Simulation summary

zinc-blende GaAs (space group F-43m), interstitial Ni, neutral, 1e20 defects/cm³, 300 K, relaxation-time approximation
functional: PBEsol (partly with r2SCAN force constants) + T-matrix and Boltzmann transport
remark: the same calculation in r2SCAN missed its lab check; rough, as an atom is too loosely held to be harmonic
50% accumulation frequency of the lattice thermal conductivity: 1.2 THz
phonon mean free path Λ corresponding to a normalized cumulative thermal conductivity of 50%: 270 nm

diamond-cubic Ge (space group Fd-3m), interstitial Si, neutral, 1e20 defects/cm³, 300 K, relaxation-time approximation
functional: r2SCAN + T-matrix and Boltzmann transport
remark: this method missed its lab check
50% accumulation frequency of the lattice thermal conductivity: 0.89 THz
phonon mean free path Λ corresponding to a normalized cumulative thermal conductivity of 50%: 960 nm